Simulation summary

Compound; Space group; Functional; Result
Ba4MnTiO8; Cmmm; r2SCAN+U; "crystal density 6.19 g/cc; decomposition energy ΔEd (compound minus competing phases) 8 meV/atom"
Li5Ni3Mn2O10; P-1; r2SCAN+U; "crystal density 4.70 g/cc; decomposition energy ΔEd (compound minus competing phases) 20 meV/atom"
CaHg8Mg7O16; C2/m, No. 12; DFT (PBEsol); "crystal density 7.84 g/cc; decomposition energy ΔEd (compound minus competing phases) 9 meV/atom"
Cd4MgO5; I-4, No. 82; r2SCAN meta-GGA; "crystal density 6.02 g/cc; decomposition energy ΔEd (compound minus competing phases) 102 meV/atom; cohesive energy of the solid 3.52 eV atom⁻¹"